First-principles data

| crystal | space group | system | method | remark | result | experimental value |
|---|---|---|---|---|---|---|
| SnZrS4 | P2/m, #10 | nanosheet, 1-layer slab | HSE03 | - | theoretical minimum direct energy gap 1.623 eV | - |
| GaInSb2 | P3m1, #156 | - | GGA-PBEsol | - | V/N 31.6 Å3/atom | - |
| Ga3Al2P5 | R3m | (11-20) surface, 5.8 Å film | r2SCAN meta-GGA | - | ionization energy 5.74 eV | - |
| NbTaC | P3m1, #156 | (11-20) slab, slab thickness = 4.7 Å | optB88-vdW | - | work function 3.79 eV | - |
| La2O3 | P-3m1 | (0001) surface, 5.9 Å film | PBE+D3(BJ) | - | electron affinity (EA) 1.44 eV | La2O3 (P-3m1): electron affinity = 1.9 eV |
| PtNiSi2 | Pmn21 | (100) surface, 3.5 Å film | revPBE | - | theoretical band-gap energy 0.00 eV | - |
| Mo2S2TeSe | P3m1 | neutral Mo-on-Se antisite (site 2 of 2), 36-atom cell, from the pure elements | DFT-LDA | doubtful: it includes the strain energy of another functional's geometry | ΔEf 5.00 eV | - |
| Si2GeSn | R3m, #160 | (11-20) slab, 4.1 Å thick hydrogen-passivated film | HSE06 hybrid DFT | - | theoretical band-gap energy 2.78 eV | - |
| hexagonal vanadium disilicide | - | (0001) slab, slab thickness = 4.2 Å | RPBE | - | density of states within about 0.2 eV of the Fermi energy 0.787 states/eV per atom | - |
| NbTaC2 | P-6m2, #187 | (11-20) slab, slab thickness = 7.4 Å | PET-OMat-S (machine-learned potential) | - | surface energy σ 1.91 J m⁻² | - |
| In (indium) | - | film, in (110) orientation,, thickness ≈ 15 Å, Sn substituted for the outermost In | GGA-PBE | - | theoretical band-gap energy 0.00 eV | - |
| AgTe2Se | I4/mmm, #139 | - | WC | - | theoretical band-gap energy 0.00 eV | - |
| vacancy-ordered double perovskite cesium zirconium iodide | - | (111) slab, slab thickness = 20.0 Å | HSE06@PBE | - | ionization energy 6.19 eV | - |
| AlGaInAs3 | P3m1, #156 | (11-20) slab, slab thickness = 6.2 Å | PBEsol+D3 | - | electron affinity (EA) 4.76 eV | - |
| Al2GaCa3Sb | Imm2, #44 | - | r²SCAN+D3(BJ)-ATM | doubtful: it includes the strain energy of another functional's geometry | E_form -0.57 eV atom⁻¹ | - |
| Si5GeN8 | Pm, #6 | neutral Si-site vacancy (site 3 of 5), 28-atom supercell, referenced to the pure elements | r2SCAN meta-GGA | - | ΔEf 11.93 eV | - |